First-principles data

- cubic BN, pair made of a C atom occupying a N lattice site and a Be atom occupying a B lattice site (C(N)–Be(B)), charge -1, spin 1/2, about C3v symmetry, nucleus: N with 4 B at 1.55 to 1.59 Å, 2.45 Å from the atom with the most spin, mean of 3 alike: DFT-HSE06 principal ¹⁴N hyperfine value (smallest in size) 8.47 MHz, principal ¹⁴N hyperfine value (middle in size) 8.53 MHz, principal ¹⁴N hyperfine value (largest in size) 16.8 MHz, core-polarization part of the isotropic ¹⁴N hyperfine coupling -2.48 MHz
- initially clean monoclinic WO3(001) with 1.8 HCl per nm² adsorbed, 1.08 nm² supercell: RPBE//r2SCAN+rVV10 shift of the vacuum level from the unmodified surface (against the potential deep in the slab) 0.05 eV
- ZnTe, Se atom occupying a Te lattice site (Se(Te)): DFT-HSE06 only stable charge 0.00 e
- W/o-HfO2/W stack in short circuit ((001)-oriented Pca2_1 film, (110)-oriented metal), 8 cation planes thick, bcc W strained to fit the film, abrupt single-domain model, polarization counted from cubic fluorite, polarized from bottom to top, with one O moved from the film's outermost layer into the electrode at the bottom interface, one per 79 Å², neutral cell, planes counted from the interface that the polarization points away from: r2SCAN+rVV10 (remark: not checked against measurements) defect-induced band shift relative to the Fermi level in cation plane 1 0.05 eV, defect-induced band shift relative to the Fermi level in cation plane 2 -0.22 eV, defect-induced band shift relative to the Fermi level in cation plane 3 -0.19 eV, defect-induced band shift relative to the Fermi level in cation plane 4 -0.14 eV, defect-induced band shift relative to the Fermi level in cation plane 5 -0.10 eV, defect-induced band shift relative to the Fermi level in cation plane 6 -0.07 eV
- reaction Ru(EtCp)2* → Ru(cyclo[C(CHCH3)CHCHCHCH])(EtCp)* + H* on Ru(0001) precovered with 3.8 CO per nm², supercell area of 1.59 nm²: harmonic transition-state theory on RPBE//rev-vdW-DF2 (remark: any barrier to entering the layer is left out; may be too fast, as any rise to the separated fragments isn't counted) log10 of the reaction probability per collision from the gas (300 °C, if the layer doesn't block it) -16.1
- diffusion of the Si vacancy along the coincidence interface of tetragonal MoSi2(110) with N-terminated TiN(111), matched at 4:9 surface cells, rotated by 0.1°, TiN strained by 0.9% and 0.6%: DFT-r2SCAN (remark: this method missed its lab check; an idealized interface) segregation energy from the same defect in bulk MoSi2 (negative if bound) -1.19 eV
- pristine β-Ga2O3(010), Cl atom (bonded to 2 Ga of the surface) of reacted BCl3 (split into BCl2 (on Ga and O) and Cl (on Ga)), surface coverage 0.73 nm⁻²: r2SCAN ΔSCF on r2SCAN+rVV10 geometries (remark: its lab check passed, but had no case like this; the surface is metastable, as it has a lower form; other products may be lower) core-level Cl 2p3/2 binding energy (from the vacuum level of the adsorbate-free surface, calibrated to one measured line) 205.18 eV
- bare (110)-oriented Mo, band of the C-H stretch of CH3 bonded to three Mo (one mode per cell) at the reacting site before the step Me* → CH2* + H* (earlier: Me is adsorbed alone), 1.1 nm² surface cell: DFT-PBEsol (remark: not checked against measurements) infrared intensity (per cell, field normal to the surface) 0.1 km/mol